Simulation summary

| crystal | symmetry | system | theory | result |
|---|---|---|---|---|
| Ca2Rh3Pt | R-3m | Ni substituting for Rh, 1 in 12 | PBEsol+DMFT | maximum long-time d-shell magnetic moment in the paramagnetic phase 0.241 Bohr magnetons; largest unscreened (instantaneous) d-shell local moment 1.164 Bohr magnetons |
| CrAl | Fd-3m, cubic | neutral vacant Cr site, supercell of 32 atoms | PBEsol+DMFT | maximum long-time d-shell magnetic moment in the paramagnetic phase 1.239 Bohr magnetons; largest unscreened (instantaneous) d-shell local moment 2.452 Bohr magnetons |
| Cu3Au-type MnNi3 | - | - | PBEsol+DMFT | maximum long-time d-shell magnetic moment in the paramagnetic phase 3.443 Bohr magnetons; largest unscreened (instantaneous) d-shell local moment 3.622 Bohr magnetons |
| (001)-oriented ScFe4P2 surface | P42/mnm, tetragonal | 8.8 Å thick film | PBEsol+DMFT | maximum long-time d-shell magnetic moment in the paramagnetic phase 1.798 Bohr magnetons; largest unscreened (instantaneous) d-shell local moment 2.317 Bohr magnetons |
| Fe2Rh6B | Fm-3m, cubic | - | PBEsol+DMFT | maximum long-time d-shell magnetic moment in the paramagnetic phase 2.930 Bohr magnetons; largest unscreened (instantaneous) d-shell local moment 3.087 Bohr magnetons |
| Ni8Si | I4/mmm, tetragonal | neutral vacant Ni site (next to 11 Ni and 1 Si), supercell of 27 atoms | PBEsol+DMFT | maximum long-time d-shell magnetic moment in the paramagnetic phase 0.249 Bohr magnetons; largest unscreened (instantaneous) d-shell local moment 1.030 Bohr magnetons |
| Y3IrNi2Al3 | P-62m | - | PBEsol+DMFT | maximum long-time d-shell magnetic moment in the paramagnetic phase 0.048 Bohr magnetons; largest unscreened (instantaneous) d-shell local moment 0.998 Bohr magnetons; mass enhancement m*/m 1.051 |
| RuCoNi2 | R-3m, rhombohedral | - | PBEsol+DMFT | maximum long-time d-shell magnetic moment in the paramagnetic phase 0.986 Bohr magnetons; largest unscreened (instantaneous) d-shell local moment 1.681 Bohr magnetons; mass enhancement m*/m 2.300 |
| Hf2Ni2AlAs | I-42d, tetragonal | - | PBEsol+DMFT | maximum long-time d-shell magnetic moment in the paramagnetic phase 0.022 Bohr magnetons; largest unscreened (instantaneous) d-shell local moment 1.013 Bohr magnetons |
| Y2MnSe4 | Fd-3m, cubic | neutral native Se interstitial, supercell of 28 atoms | PBEsol+DMFT | maximum long-time d-shell magnetic moment in the paramagnetic phase 4.815 Bohr magnetons; largest unscreened (instantaneous) d-shell local moment 4.835 Bohr magnetons |
| Na2MnTeO6 | R3 | Se substituting for O (3-fold site), 1 in 24 | PBEsol+DMFT | maximum long-time d-shell magnetic moment in the paramagnetic phase 3.032 Bohr magnetons; largest unscreened (instantaneous) d-shell local moment 3.244 Bohr magnetons |
| V3S2 | I4/mmm, tetragonal | - | PBEsol+DMFT | maximum long-time d-shell magnetic moment in the paramagnetic phase 0.191 Bohr magnetons; largest unscreened (instantaneous) d-shell local moment 1.848 Bohr magnetons; mass enhancement m*/m 1.264 |
| A15 V3Au | Pm-3n, cubic | Fe substitutional on Au, site fraction 1/8 | PBEsol+DMFT | maximum long-time d-shell magnetic moment in the paramagnetic phase 0.545 Bohr magnetons; largest unscreened (instantaneous) d-shell local moment 2.002 Bohr magnetons |
| (001)-oriented LaFeSi2 surface | Cmcm, orthorhombic | 8.0 Å thick film | PBEsol+DMFT | maximum long-time d-shell magnetic moment in the paramagnetic phase 1.569 Bohr magnetons; largest unscreened (instantaneous) d-shell local moment 2.136 Bohr magnetons; mass enhancement m*/m 3.057 |
| (110)-oriented MoMn2Al surface | Fm-3m, cubic | 6.2 Å thick film | PBEsol+DMFT | maximum long-time d-shell magnetic moment in the paramagnetic phase 3.316 Bohr magnetons; largest unscreened (instantaneous) d-shell local moment 3.524 Bohr magnetons |
| ScCu2O4 | C2/c | - | PBEsol+DMFT | maximum long-time d-shell magnetic moment in the paramagnetic phase 0.339 Bohr magnetons; largest unscreened (instantaneous) d-shell local moment 0.862 Bohr magnetons |
| MnAgAl2 | P4/mmm | neutral Mn vacancy, 32-atom cell | PBEsol+DMFT | maximum long-time d-shell magnetic moment in the paramagnetic phase 2.838 Bohr magnetons; largest unscreened (instantaneous) d-shell local moment 3.144 Bohr magnetons |
| V2Fe2PtNi3 | I4mm, tetragonal | - | PBEsol+DMFT | maximum long-time d-shell magnetic moment in the paramagnetic phase 2.198 Bohr magnetons; largest unscreened (instantaneous) d-shell local moment 2.562 Bohr magnetons |
| Ca3CrN3 | Cmcm, orthorhombic | neutral vacant Cr site, supercell of 28 atoms | PBEsol+DMFT | maximum long-time d-shell magnetic moment in the paramagnetic phase 0.041 Bohr magnetons; largest unscreened (instantaneous) d-shell local moment 1.675 Bohr magnetons |
| ScV2Ga4 | I4/mmm, tetragonal | - | PBEsol+DMFT | maximum long-time d-shell magnetic moment in the paramagnetic phase 0.282 Bohr magnetons; largest unscreened (instantaneous) d-shell local moment 1.919 Bohr magnetons |
| TaV3Te8 | P-6m2, hexagonal | neutral native vanadium interstitial, supercell of 36 atoms | PBEsol+DMFT | maximum long-time d-shell magnetic moment in the paramagnetic phase 2.772 Bohr magnetons; largest unscreened (instantaneous) d-shell local moment 3.026 Bohr magnetons |
| Mn2FeSn | F-43m | - | PBEsol+DMFT | maximum long-time d-shell magnetic moment in the paramagnetic phase 2.930 Bohr magnetons; largest unscreened (instantaneous) d-shell local moment 3.224 Bohr magnetons |
| Mg2MnCl6 | C2/m, monoclinic | 2D sheet, number of layers: 2 | PBEsol+DMFT | maximum long-time d-shell magnetic moment in the paramagnetic phase 4.868 Bohr magnetons; largest unscreened (instantaneous) d-shell local moment 4.880 Bohr magnetons |
| rutile VO2 | P42/mnm, tetragonal | - | PBEsol+DMFT | maximum long-time d-shell magnetic moment in the paramagnetic phase 0.640 Bohr magnetons; largest unscreened (instantaneous) d-shell local moment 1.572 Bohr magnetons; mass enhancement m*/m 1.986 |